formula & space group & system & method & calculated widest band gap in the vicinity of the Fermi level [eV] & calculated occupied-unoccupied gap [eV] & expt. \\
\hline
Al3As2Sb & P1 & - & HSE & 1.645 & 1.645 & - \\
Mg4B15Ge & Cm & intermediate pair & TM & 0.357 & 0.357 & - \\
stibnite Sb2S3 & Pnma & Pb-for-Sb substitution (PbSb) (3-fold site), 1 out of 16 & r2SCAN+D3(BJ) & 1.445 & 0.000 & undoped Sb2S3 (Pnma): band gap = 1.7 eV (0 K) \\
InGa3Al2N6 & P3m1 & Cd-for-Ga substitution (CdGa) (site 1 of 3), 1 out of 12 & r²SCAN & 1.514 & 0.000 & - \\